Compound & Symmetry & Functional & Result \\
\hline
orthorhombic protactinium monocarbide & Pmmm, #47 & r²SCAN+rVV10 & density 11.22 g/cm³; energy above competing phases 373 meV/atom; cohesive energy 7.49 eV/atom; states at Fermi level 0.80 per eV per atom \\
Cd5O2(OH)6 & R-3m & r²SCAN+rVV10 & density 5.31 g/cm³; energy above competing phases 90 meV/atom; cohesive energy 3.41 eV/atom \\